Co-Rh-Ni-Sc compound Co2RhNi3Sc6 in Immm by LDA (VWN) -> DOS near EF (about ±0.4 eV) 0.666 states/eV per atom
tantalum silver fluoride Ta2AgF12 in P-1 by HSE12 -> DOS near EF (about ±0.4 eV) 0.185 states/eV per atom
strontium zinc aluminum silicide SrZn2AlSi in C2 by OFR2 -> DOS near EF (about ±0.4 eV) 0.231 states/eV per atom
Sc-In compound ScIn in P4/mmm by r2SCAN+SOC -> DOS near EF (about ±0.4 eV) 0.789 states/eV per atom
Zr-Ag-In compound Zr2AgIn in Cmmm by HSE06 -> DOS near EF (about ±0.4 eV) 0.645 states/eV per atom
hafnium tungsten titanium nitride HfWTiN3 in P-3m1, in the HfZrTiN3 lattice by WC -> DOS near EF (about ±0.4 eV) 0.507 states/eV per atom
SrMgPdSn2 in F222 by r²SCAN -> DOS near EF (about ±0.4 eV) 0.416 states/eV per atom, max. Γ phonon freq. (computed cell) 266.1 cm^-1
Ta-V-Fe compound Ta2VFe3 in R-3m by r2SCAN-L (remark: doubtful) -> DOS near EF (about ±0.4 eV) 1.102 states/eV per atom, spin polarization near the Fermi level -7.66 %, maximum local spin moment 1.643 μB
C2GeSi9 in P3m1 by HSE06 -> DOS near EF (about ±0.4 eV) 0.044 states/eV per atom, polycrystalline shear modulus in the Voigt-Reuss-Hill approximation 76.45 GPa, Young's modulus (Voigt–Reuss–Hill average) 186.5 GPa, second-order elastic constant C11 205.8 GPa, second-order elastic constant C12 55.73 GPa, second-order elastic constant C13 46.59 GPa
SrAg5 in F-43m by WC -> DOS near EF (about ±0.4 eV) 0.445 states/eV per atom
Hf-Rh-Zn compound HfRh2Zn in Immm by r²SCAN -> DOS near EF (about ±0.4 eV) 0.246 states/eV per atom
chromium palladium nickel phosphide Cr2PdNi3P3 in Amm2 by TPSS -> DOS near EF (about ±0.4 eV) 0.629 states/eV per atom, spin polarization near the Fermi level 4.36 %, maximum local spin moment 2.429 μB